Calculated properties

EV93 run on PdCu5 (Cmmm), (100) surface, 5.5 Å film finished: average DOS within approximately ±0.2 eV of the Fermi level = 0.310 states/eV per atom
DFT (PBEsol) run on Hf5Si3 (P63/mcm, hexagonal), substitutional lead impurity at the silicon site (Pb_Si), 1 in 12 finished: average DOS within approximately ±0.4 eV of the Fermi level = 0.502 states/eV per atom
DFT (r2SCAN) run on (100) Mn3Zn2Ga2 surface (C2/m, monoclinic), 13.4 Å film (remark: doubtful: it includes the strain energy of another functional's geometry) finished: surface energy γ = 1.35 J m⁻²
DFT (PBEsol) run on Ba3SrTa2O9 (P-3m1), C substituting for O (6-fold site), 11.1% C (remark: doubtful: differences from other cells or methods may come from unequal k-meshes, smearings or other settings) finished: maximum site-projected spin moment = 1.154 μ_B
DFT (r2SCAN) run on KLuO2 (P63/mmc, hexagonal) finished: E_form = -3.02 eV/atom
PET-OMat-S (machine-learned potential) run on Pd3Ni (I4/mmm, tetragonal) finished: modulus of rigidity (Hill average) = 47.44 GPa, Hill-averaged Young's modulus = 129.4 GPa, elastic tensor component C11 = 184.3 GPa, elastic tensor component C12 = 149.5 GPa, elastic tensor component C13 = 139.2 GPa, elastic tensor component C33 = 195.9 GPa
hybrid DFT (HSE06) run on Sc2PdAg (P4/mmm), (110) surface, 9.4 Å film finished: vacuum work function = 3.41 eV
HISS+SOC run on RhTeBr (C2/m), sheet, 3 layers finished: calculated minimum direct band gap = 2.111 eV